DFT results

When a surface N atom (bonded to 3 Si, and to Hf of the adsorbate; level with the adsorbate-free surface's top heavy atom) beside reacted HfCp(NMe2)3 (split into C11H22HfN3 (on N and Si) and H (on N)) on bare β-Si3N4(0001) (coverage 0.67 per nm²) is calculated with r2SCAN+rVV10 (remark: the surface is metastable, as it has a lower form; other products may be lower), the N-Si bond length (min) is 1.79 Å, the longest N–Si bond length is 1.83 Å and the bond length between surface N and adsorbate Hf is 2.34 Å.